{"compound": "H2(ad) → 2 H(ad) on Rh(211) (EtCp precoverage: 2.2 nm⁻²)", "system": "1.78 nm² of surface per periodic cell", "method": "RPBE//rev-vdW-DF2", "remark": "it may split as it lands; the layer rearranges into a higher form than its reference, and a lower one may exist; the search may have missed a lower arrangement of the layer", "activation barrier from the adsorbed reactant [eV]": 0.23}
{"compound": "SiHCl3(ads) → SiHCl2(ads) + Cl(ads) on Si-terminated tetragonal MoSi2(112), (CH3)3CN-precovered at 2.4 nm⁻²", "system": "1.65 nm² of surface per periodic cell", "method": "rev-vdW-DF2", "remark": "this method missed its lab check on clean surfaces' barriers; the barrier may be too low, as DFT didn't follow the whole path", "activation barrier from the adsorbed reactant [eV]": 1.57, "energy of the transition state relative to the gas-phase reactant [eV]": 1.20}
{"compound": "the reaction HfHCl2* → HfCl2* + H* on Hf/N-terminated HfN(100)", "method": "RPBE//rev-vdW-DF2", "activation barrier from the adsorbed reactant [eV]": 0.75}
{"compound": "the reaction Si2Cl6* → 2 SiCl3* on Ni-terminated δ-Ni2Si(100) (axes b < a < c) precovered with 3.8 Cl per nm²", "system": "1.05 nm² cell", "method": "RPBE//rev-vdW-DF2", "remark": "the layer rearranges into a higher form than its reference, and a lower one may exist; the barrier may be too high, as the path starts above the reactants' lowest state; the surface itself rearranges; only an estimate, as no saddle converged; the reactant is unbound in this method, so this means little", "activation barrier from the adsorbed reactant [eV]": 1.23}
{"compound": "the reaction Al(acac)I* → AlI* + acac* on Al/Cu-terminated η2-CuAl(001) (axes b < c < a)", "system": "acac: acetylacetonate", "method": "RPBE//rev-vdW-DF2", "activation barrier from the adsorbed reactant [eV]": 1.15}
{"compound": "the reaction cyclo[CCHCH(O)CHCH]* → cyclo[CCCHCH(O)CH]* + H* on Ir(100)", "method": "rev-vdW-DF2", "remark": "this method missed its lab check", "activation barrier from the adsorbed reactant [eV]": 0.49}
{"compound": "the reaction Ni(EtCp)2* → Ni(EtCp)* + (EtCp)* on Al/Ni-terminated NiAl(110) precovered with 4.9 C2H5 per nm²", "system": "1.64 nm² cell", "method": "RPBE//rev-vdW-DF2", "remark": "only an estimate, as no saddle converged; the reactant is unbound in this method, so this means little", "activation barrier from the adsorbed reactant [eV]": 2.71}
{"compound": "F elimination from adsorbed SiFCH3 to adsorbed SiCH3 on Si-terminated ZrSi2(021) (lattice axes c < a < b)", "method": "optB88-vdW//rev-vdW-DF2", "remark": "the same calculation in rev-vdW-DF2 missed its lab check; the barrier may be too low, as DFT didn't follow the whole path", "activation barrier from the adsorbed reactant [eV]": 0.53}
{"compound": "reaction Ru(CH2CHCH2)2(cod)* → Ru(CH2CHCH2)(CH2CCH2)(cod)* + H* on Ru(0001) precovered with 7.5 O per nm²", "system": "1.59 nm² cell, cod: 1,5-cyclooctadiene", "method": "RPBE//rev-vdW-DF2", "remark": "the reactant is unbound in this method, so this means little", "activation barrier from the adsorbed reactant [eV]": 1.24}
{"compound": "Si2Cl6* → SiCl2SiCl3* + Cl*, Ni/Si-terminated NiSi(111), 1.9 Me-amd nm⁻² precoverage", "system": "1.54 nm² cell, Me-amd: N,N'-dimethylacetamidinate", "method": "optB88-vdW//rev-vdW-DF2", "remark": "the same calculation in rev-vdW-DF2 missed its lab check on clean surfaces' barriers; the search may have missed a lower arrangement of the layer", "activation barrier from the adsorbed reactant [eV]": 0.47, "energy of the transition state relative to the gas-phase reactant [eV]": -0.45}
{"compound": "reaction Ta((CH3)3CN)(N(CH3)2)3* → Ta(N(CH3)2)3* + (CH3)3CN* on N-terminated ε-TaN(10-11)", "method": "r²SCAN+rVV10//rev-vdW-DF2", "remark": "the same calculation in rev-vdW-DF2 missed its lab check; a much lower path may exist", "activation barrier from the adsorbed reactant [eV]": 1.25, "energy of the transition state relative to the gas-phase reactant [eV]": -3.34}
{"compound": "the reaction Ti(CH3)Cl3* → Ti(CH2)Cl3* + H* on Al-terminated Al3Ti(110) precovered with 7.1 CH3 per nm²", "system": "1.4 nm² cell", "method": "r²SCAN+rVV10//rev-vdW-DF2", "remark": "the same calculation in rev-vdW-DF2 missed its lab check on clean surfaces' barriers; an adsorbed state may be short-lived; the layer has a lower arrangement that the search missed; the layer rearranges into a higher form than its reference, and a lower one may exist; the search may have missed a lower arrangement of the layer; the layer is metastable; a lower path may have been missed", "activation barrier from the adsorbed reactant [eV]": 1.97}
{"compound": "the reaction Al(CH3CH(CH2)CH3)2F* → Al(CH3CH(CH2)CH3)F* + CH3CH(CH2)CH3* on Al-terminated Ni2Al3(10-11)", "method": "rev-vdW-DF2", "remark": "this method missed its lab check", "activation barrier from the adsorbed reactant [eV]": 0.49, "energy of the transition state relative to the gas-phase reactant [eV]": -1.66}
{"compound": "dissociation of adsorbed SiH2Cl2 into adsorbed SiH2Cl and Cl on the Ni-covered, Si-terminated NiSi2(111) surface (15.6 Ni nm⁻²)", "system": "1.15 nm² of surface per periodic cell", "method": "rev-vdW-DF2", "remark": "this method missed its lab check on clean surfaces' barriers; an adsorbed state may be short-lived; it may split as it lands", "activation barrier from the adsorbed reactant [eV]": 0.22}
{"compound": "surface reaction SiBr2I_ads → SiBr2_ads + I_ads on C54-type TiSi2(131) terminated by both Si and Ti atoms (axis convention a < b < c)", "method": "rev-vdW-DF2", "remark": "this method missed its lab check; a reactant or product has no intact minimum", "activation barrier from the adsorbed reactant [eV]": 0.03}
{"compound": "the reaction N(CH3)3* → CH3N(CH2)CH3* + H* on Al/Ru-terminated RuAl(110)", "method": "optB88-vdW//rev-vdW-DF2", "remark": "the same calculation in rev-vdW-DF2 missed its lab check", "activation barrier from the adsorbed reactant [eV]": 0.71, "energy of the transition state relative to the gas-phase reactant [eV]": -0.45}
{"compound": "surface reaction SiBrCl2(ads) → SiCl2(ads) + Br(ads) on ScSi(010) with mixed Sc/Si termination (c < a < b)", "method": "optB88-vdW//rev-vdW-DF2", "remark": "the same calculation in rev-vdW-DF2 missed its lab check", "activation barrier from the adsorbed reactant [eV]": 0.05}
{"compound": "reaction Al(N(CH3)2)(Cp)* → Al(Cp)* + N(CH3)2* on Al/Cu-terminated θ-CuAl2(101)", "method": "rev-vdW-DF2", "remark": "this method missed its lab check", "activation barrier from the adsorbed reactant [eV]": 0.42}
{"compound": "the reaction Ti(CH3)2* → Ti(CH2)(CH3)* + H* on Si/Ti-terminated Ti5Si3(0001)", "method": "optB88-vdW//rev-vdW-DF2", "remark": "the same calculation in rev-vdW-DF2 missed its lab check; the program warned about an electronic state", "activation barrier from the adsorbed reactant [eV]": 0.74}
{"compound": "reaction Zr(MeCp)2(CH3)* → Zr(MeCp)2* + CH3* on Al-terminated D023-ZrAl3(110)", "method": "optB88-vdW//rev-vdW-DF2", "remark": "the same calculation in rev-vdW-DF2 missed its lab check", "activation barrier from the adsorbed reactant [eV]": 0.62}
{"compound": "COH* → CO* + H* on Pt(111)", "method": "r²SCAN+rVV10//rev-vdW-DF2", "remark": "the same calculation in rev-vdW-DF2 missed its lab check", "activation barrier from the adsorbed reactant [eV]": 1.00}
{"compound": "the reaction CoCl2* → CoCl* + Cl* on Si-terminated CoSi2(111) precovered with 6.3 I per nm²", "system": "1.12 nm² cell", "method": "r²SCAN+rVV10//rev-vdW-DF2", "remark": "the same calculation in rev-vdW-DF2 missed its lab check on clean surfaces' barriers; the layer rearranges into a lower form than its reference; the layer has a lower arrangement that the search missed; the saddle has no imaginary mode on a rigid slab; counts from the reactant's rearranged layer; the top may be too high, as its layer is in a higher form than the reactant's", "activation barrier from the adsorbed reactant [eV]": 1.00}
{"compound": "dissociation of adsorbed Al(CH3)3Cl into adsorbed Al(CH3)3 and Cl on the C-covered, Al-terminated Al3Ta(110) surface (8.6 C nm⁻²)", "system": "1.4 nm² of surface per periodic cell", "method": "RPBE//rev-vdW-DF2", "remark": "the surface itself rearranges; the layer rearranges into a lower form than its reference; the layer has a lower arrangement that the search missed; counts from the reactant's rearranged layer; may include a further rebuilding of the surface", "activation barrier from the adsorbed reactant [eV]": 0.33}
{"compound": "reaction Hf(CH3O)(MeCp)* → Hf(MeCp)* + CH3O* on Si-terminated HfSi(210) (axes b < c < a)", "method": "RPBE//rev-vdW-DF2", "activation barrier from the adsorbed reactant [eV]": 1.55}